Within r2SCAN, platinum substitution for cobalt at the type A interface between CoSi₂(111) and Si(111) (0.65×10¹⁴ per cm²) (remark: another sort of site lies lower; an idealized interface; this method failed its lab check) is found to have a ΔΦBn (doped − undoped) of -0.02 eV.
Ga dopant on the interfacial In site of the TiN(001)/InP(001) contact (1.43×10¹⁴ per cm²) was studied in HSE06 (remark: the Fermi level reaches a band edge; a coarse k-mesh; an idealized interface; the same calculation in r2SCAN failed its lab check on Si and Ge), where its ΔΦBn (doped − undoped) equals 0.02 eV.
O_i at the NiGe(101)/Ge(111) interface (1.79×10¹⁴ per cm²) was studied in HSE06 (remark: another sort of site lies lower; a coarse k-mesh; an idealized interface; the same calculation in r2SCAN failed its lab check), where its ΔΦBn (doped − undoped) equals 0.09 eV.
Sb in place of Si at the interface of C49-TiSi2(021) on Si(110) (1.19×10¹⁴ per cm²) was studied in HSE06 (remark: an idealized interface; the same calculation in r2SCAN failed its lab check), where its ΔΦBn (doped − undoped) equals -0.15 eV.
Within r2SCAN, Sb in place of Si at the interface of CoSi2(001) on Si(001), with half a plane of Co (1.69×10¹⁴ per cm²) (remark: an idealized interface; this method failed its lab check) is found to have a ΔΦBn (doped − undoped) of -0.01 eV.
Within r2SCAN, Si(111)/CoSi₂(111) heterointerface of type B with Sn atoms occupying Si sites (1.95×10¹⁴ per cm²) (remark: an idealized interface; this method failed its lab check) is found to have a ΔΦBn (doped − undoped) of -0.10 eV.
Within HSE06, Zr_Mo at the MoSi₂(001)/Si(110) interface (1.59×10¹⁴ per cm²) (remark: an idealized interface; the same calculation in r2SCAN failed its lab check) is found to have a ΔΦBn (doped − undoped) of -0.03 eV.
Within HSE06, Se in place of Ge or Si at the interface of Ti5Si3(0001) on Si0.5Ge0.5(111) (1.88×10¹⁴ per cm²) (remark: another sort of site lies lower; a lone dopant may differ; an idealized interface; the same calculation in r2SCAN failed its lab check) is found to have a ΔΦBn (doped − undoped) of -0.04 eV.
Within r2SCAN, Se in place of Ge at the interface of PdGe(001) on Ge(111) (1.2×10¹⁴ per cm²) (remark: an idealized interface; this method failed its lab check) is found to have a ΔΦBn (doped − undoped) of 0.05 eV.
Within HSE06, Bi in place of Ge or Si at the interface of NiSi0.5Ge0.5(010) on Si0.5Ge0.5(001) (1.62×10¹⁴ per cm²) (remark: an idealized interface; the same calculation in r2SCAN failed its lab check) is found to have a ΔΦBn (doped − undoped) of -0.21 eV.
substitutional Al on the Si site at the MoSi₂(001)/Si(110) interface (1.59×10¹⁴ per cm²) was studied in r2SCAN (remark: an idealized interface; this method failed its lab check), where its ΔΦBn (doped − undoped) equals -0.05 eV.
O as an interstitial at the interface of CoSi2(001) on Si(001), sevenfold (0.84×10¹⁴ per cm²) was studied in r2SCAN (remark: another sort of site lies lower; an idealized interface; this method failed its lab check), where its ΔΦBn (doped − undoped) equals 0.01 eV.
Within r2SCAN, P in place of Si at the interface of TiC(111) on 4H-SiC(0001) (3.05×10¹⁴ per cm²) (remark: a lone dopant may differ; an idealized interface; this method failed its lab check on Si and Ge) is found to have a ΔΦBn (doped − undoped) of -0.35 eV.
As_(Ge,Si) at the C49-TiSi₂(010)/Si₀.₅Ge₀.₅(001) interface (1.62×10¹⁴ per cm²) was studied in HSE06 (remark: an idealized interface; the same calculation in r2SCAN failed its lab check), where its ΔΦBn (doped − undoped) equals 0.12 eV.
Within r2SCAN, substitutional C on the Si site at the Ti₅Si₃(101̄1)/Si(001) interface (0.56×10¹⁴ per cm²) (remark: another sort of site lies lower; an idealized interface; this method failed its lab check) is found to have a ΔΦBn (doped − undoped) of -0.01 eV.
Te in place of As at the interface of TiN(001) on In0.5Ga0.5As(001) (1.44×10¹⁴ per cm²) was studied in r2SCAN (remark: the Fermi level reaches a band edge; an idealized interface; this method failed its lab check on Si and Ge), where its ΔΦBn (doped − undoped) equals 0.21 eV.
substitutional Sn on the Si site at the Ti₅Si₃(101̄1)/Si(001) interface (0.56×10¹⁴ per cm²) was studied in r2SCAN (remark: another sort of site lies lower; an idealized interface; this method failed its lab check), where its ΔΦBn (doped − undoped) equals -0.01 eV.
Within HSE06, Zr_Pt substitutional defect at the PtSi(110)/Si₀.₅Ge₀.₅(111) heterointerface (1.25×10¹⁴ per cm²) (remark: another sort of site lies lower; the Fermi level reaches a band edge; an idealized interface; the same calculation in r2SCAN failed its lab check) is found to have a ΔΦBn (doped − undoped) of -0.11 eV.
Pt in place of Ti at the interface of Ti5Si3(0001) on Si(111) (1.95×10¹⁴ per cm²) was studied in r2SCAN (remark: another sort of site lies lower; a lone dopant may differ; an idealized interface; this method failed its lab check), where its ΔΦBn (doped − undoped) equals -0.04 eV.
substitutional B on the Si site at the NiSi(212)/Si(001) interface (1.69×10¹⁴ per cm²) was studied in HSE06 (remark: an idealized interface; the same calculation in r2SCAN failed its lab check), where its ΔΦBn (doped − undoped) equals 0.20 eV.
Within HSE06, substitutional Te on the Si site at the Ti₅Si₃(101̄1)/Si(001) interface (1.69×10¹⁴ per cm²) (remark: a lone dopant may differ; an idealized interface; the same calculation in r2SCAN failed its lab check) is found to have a ΔΦBn (doped − undoped) of 0.07 eV.
Within r2SCAN, substitutional B on the Si site at the IrSi(001)/Si(111) interface (0.65×10¹⁴ per cm²) (remark: another sort of site lies lower; the Fermi level reaches a band edge; an idealized interface; this method failed its lab check) is found to have a ΔΦBn (doped − undoped) of 0.15 eV.
Within r2SCAN, H_i at the Ti₅Si₃(101̄1)/Si(001) interface (0.56×10¹⁴ per cm²) (remark: an idealized interface; this method failed its lab check) is found to have a ΔΦBn (doped − undoped) of 0.00 eV.
Within r2SCAN, H interstitial at the C49-TiSi₂(021)/Si(110) interface (0.6×10¹⁴ per cm²) (remark: an idealized interface; this method failed its lab check) is found to have a ΔΦBn (doped − undoped) of -0.04 eV.